Simulation summary

| crystal | symmetry | case | method | volume [Å^3/atom] |
|---|---|---|---|---|
| zinc blende Si0.5Ge0.5 | - | at 6 GPa | GFN1-xTB (tight binding) | 22 |
| Y3RuZn2 intermetallic | P4/mmm | - | r2SCAN | 22 |
| Hg3As2BrCl | P1 | - | vdW-DF3-opt2 | 29 |
| ordered LiBa0.5Ca0.5P | P-3m1 | - | optB88-vdW | 22 |